Computed values

Q: What does PBE give for a (11-20)-oriented surface of rhombohedral Fe1 Ni1 [R-3m] (slab thickness = 6.2 Å) (remark: doubtful: it includes the strain energy of another functional's geometry)?
A: The surface energy σ is 2.59 J/m².

Q: What does HSE06@PBE give for a (11-20)-oriented surface of trigonal Hg1 S1 Se1 Zn1 [P3m1] (slab thickness = 6.1 Å)?
A: The valence band maximum below the vacuum level is 6.52 eV.